Calculated properties

nickel germanate (Ni2GeO4) [Fd-3m], point defect Zn(Ge), 1 in 4 | LDA+U | net spin moment of the cell 14 μB | largest spin moment on one atom 1.679 μB
Y2Co2Ga [C2/m], point defect Ge(Ga), 1 in 6 | r²SCAN (remark: doubtful) | net spin moment of the cell 10.88 μB
Ag2PbGeS4 [Ama2], Br substituting for S (site 3 of 3), 12.5% Br | r²SCAN | net spin moment of the cell 1 μB | largest spin moment on one atom 0.219 μB
RbAmCO5 [P63/mmc], Zr substituting for Am, 16.7% Zr | r²SCAN | net spin moment of the cell 19 μB | largest spin moment on one atom 3.384 μB
potassium hexafluoroiridate(IV) (K2IrF6) [P-3m1], point defect Ir(K) (q = 0), 27-atom cell | r²SCAN | net spin moment of the cell 1 μB | largest spin moment on one atom 0.195 μB
SrMn2Sb2 [P-3m1], point defect S(Sb), 1 in 12 | r2SCAN+rVV10 (remark: doubtful) | net spin moment of the cell 0.333 μB | largest spin moment on one atom 4.232 μB
NaNbO3 [Pmc21], neutral O vacancy (site 2 of 4), 40-atom cell | PBEsol (remark: doubtful) | net spin moment of the cell 0.222 μB | largest spin moment on one atom 0.009 μB
K4H3F [I4/mmm], point defect V(F) (q = 0), 32-atom cell | mBEEF | net spin moment of the cell 1 μB | largest spin moment on one atom 0.010 μB
K2CuVS4 [Fddd], P substituting for S, 1 in 16 | r²SCAN | net spin moment of the cell 1 μB | largest spin moment on one atom 0.307 μB
Ga3PAsSb [P-4m2], point defect Sn(As), 1 in 4 | PBEsol (remark: doubtful) | net spin moment of the cell 0.099 μB | largest spin moment on one atom 0.013 μB
orthorhombic calcium zirconate [Pnma], point defect Sr(Zr), 1 in 8 | r2SCAN+D3(BJ) | net spin moment of the cell 2 μB | largest spin moment on one atom 0.581 μB
Pb5Cd2Se2Te5 [Cm], Sb substituting for Te (site 4 of 5), 1 in 15 | AK13 (remark: doubtful: the moment doesn't fit the electron count, so bands are partly filled on this k-mesh) | net spin moment of the cell 0.559 μB | largest spin moment on one atom 0.094 μB
SrNi4O8 [R-3m], point defect F(O) (site 2 of 2), 1 in 16 | HSE06 | net spin moment of the cell 5 μB | largest spin moment on one atom 1.719 μB
GeGa4Se7 [Pc], Sb substituting for Se (site 2 of 7), 1 in 28 | r2SCAN+D3(BJ) | net spin moment of the cell 1 μB | largest spin moment on one atom 0.270 μB
Na3VO3S [R3c], point defect Si(V), 1 in 4 | AM05 | net spin moment of the cell 1 μB | largest spin moment on one atom 0.413 μB
melilite-type Sr2MnSi2O7, point defect Sr(Mn) (q = 0), 48-atom cell | r2SCAN+rVV10 | net spin moment of the cell 15 μB | largest spin moment on one atom 4.185 μB